## clean monoclinic HfO2(001) surface, surface O atom (bonded to Hf, and to C of the adsorbate; 0.7 Å above the adsorbate-free surface's top heavy atom) beside reacted hexafluoroacetylacetone (enol) (split into C5HF6O2 (on Hf and O) and H (on O)), coverage = 0.95/nm2
HSE06 ΔSCF on r2SCAN+rVV10 geometries results
remark: its lab check passed, but had no case like this; the surface is metastable, as it has a lower form; other products may be lower
binding energy E_b of the oxygen 1s level with respect to the vacuum level of the surface without adsorbates (calibrated to one measured line): 536.69 eV
O 1s core-level shift with respect to the substrate line: 0.65 eV